Calculated properties

TiPtS4 (P-3m1), neutral missing Pt atom (VPt), 24-atom cell, chemical potentials of the pure elements / MACE-MPA-0 (machine-learned potential) (remark: doubtful: it includes the strain energy of another functional's geometry) / energy of formation 3.40 eV
BeH2 (I-42d), neutral Be vacancy, 48-atom cell, Be-rich / MACE-MPA-0 (machine-learned potential) / energy of formation 2.56 eV
Ag5BiTe6 (C2/m), neutral Te-on-Ag antisite defect (TeAg) (site 1 of 3), 36-atom cell, chemical potentials of the pure elements / PET-OMat-S (machine-learned potential) / energy of formation 0.33 eV
Ga7P4AsSb2 (Cm), neutral missing Ga atom (VGa) (site 3 of 7), 28-atom cell, chemical potentials of the pure elements / optB86b-vdW (remark: doubtful: it includes the strain energy of another functional's geometry) / energy of formation 2.59 eV
LaSeCl (Pnma), neutral interstitial Cl (Cl_i), 24-atom cell, chemical potentials of the pure elements / DFT-r2SCAN / energy of formation 2.01 eV
TiMoAlC (P6_3mc), neutral missing Mo atom (VMo), 32-atom cell, chemical potentials of the pure elements / optB88-vdW (remark: doubtful: it includes the strain energy of another functional's geometry) / energy of formation 3.20 eV
ordered Ge0.9Si0.1 (I-4), neutral H interstitial (H_i), 40-atom simulation cell, Si-rich chemical potentials / SevenNet-l3i5 (machine-learned potential) / energy of formation 0.79 eV
Ta3W (R-3m), neutral Ta-on-W antisite, 32-atom cell, W-rich / DFT-r2SCAN / energy of formation 0.08 eV
In2AlN3 (Cm), neutral Cu interstitial (Cu_i), 36-atom cell, chemical potentials of the pure elements / DFT-r2SCAN / energy of formation 3.87 eV
Zr3Pd2Zn7 (C2/m), neutral missing Zr atom (VZr) (15-fold site), 36-atom cell, chemical potentials of the pure elements / r2SCAN+rVV10+SOC (remark: doubtful: it includes the strain energy of another functional's geometry) / energy of formation 1.60 eV
Y6Bi2Sb3Te (C2/m), neutral interstitial Y (Y_i), 36-atom cell, chemical potentials of the pure elements / DFT-PBEsol / energy of formation 3.92 eV
Ti7CN6 (C2/m), neutral N vacancy (site 1 of 3), 42-atom cell, from the pure elements / MACE-MPA-0 (machine-learned potential) / energy of formation 2.83 eV
Ba2Bi2Se5 (P-3m1), neutral missing Ba atom (VBa), 36-atom cell, chemical potentials of the pure elements / rev-vdW-DF2 (remark: doubtful: it includes the strain energy of another functional's geometry) / energy of formation 5.75 eV
In6P5As (Pm), neutral As-on-P antisite defect (AsP) (site 3 of 5), 24-atom cell, chemical potentials of the pure elements / DFT-HSE06 (remark: doubtful: it includes the strain energy of another functional's geometry) / energy of formation -0.07 eV
Sn3Si5 (P3m1), neutral Si vacancy (site 4 of 5), 32-atom cell, Sn-rich / DFT-PBEsol / energy of formation -0.39 eV
ordered Sn0.2Ge0.6Si0.2 (P1), neutral missing Ge atom (VGe) (next to 1 Si and 3 Sn), 30-atom cell, chemical potentials of the pure elements / DFT-HSE06 (remark: doubtful: it includes the strain energy of another functional's geometry) / energy of formation 1.66 eV